crystal  symmetry  case  method  remark  result
trigonal HfReS$_2$Se$_2$  P3m1  -1.5% biaxial strain in the (0001) plane  PBE+D3(BJ)  -  volume per atom 20 A^3/atom
orthorhombic ZrSi$_3$C$_2$Ge$_2$  Pmm2  -  r2SCAN  doubtful: it includes the strain energy of another functional's geometry  heat of formation 0.1 eV/atom
trigonal Al$_2$NP  P3m1  +2% biaxial strain in the (0001) plane, other dimensions held  PBEsol  without LO-TO splitting  maximum zone-center phonon frequency (no LO-TO splitting) 632 cm^-1
Zn2SSe  P3m1  +1.5% uniaxial strain along [11-20]  Stillinger-Weber (force field)  -  energy relative to the unstrained structure 1.231 meV/atom; σ$_{uniaxial}$ (tensile > 0) 1.248 GPa
rhombohedral Mg$_2$TiSiO$_6$  R3  -  PBEsol  doubtful  direction-averaged hole mass m$_h$ (harmonic mean) 2.027 m0
TiSi4C5  R3m  -  PET-MAD-S 1.6+D3(BJ) (machine-learned potential)  -  bulk modulus 201 GPa
rhombohedral NaBiS$_2$  R$\bar{3}$m  -  r2SCAN  -  melting temperature T$_m$ 1206 K
brookite (TiO$_2$)  -  -3% uniaxial strain along [010]  PET-OMAD-S+D3(BJ) (machine-learned potential)  -  energy relative to the unstrained structure 4.328 meV/atom; σ$_{uniaxial}$ (tensile > 0) -4.154 GPa
orthorhombic Ag$_3$Zn$_3$Sn$_2$  Pmm2  -  PBEsol  -  heat of formation 0.0 eV/atom
Pb2SnTiO6  Pmm2  on the lattice of Ba2SnTiO6  SevenNet-l3i5 (machine-learned potential)  -  lowest zone-center optical phonon frequency (negative if imaginary) -147.9 cm^-1
monoclinic La$_4$V$_6$O$_{19}$  C2  -  PBE+U  -  maximum spin magnetic moment on a single atom 0.970 μB
cubic EuSrHfZrO$_6$  F$\bar{4}$3m  -  PBE  -  volume per atom 14 A^3/atom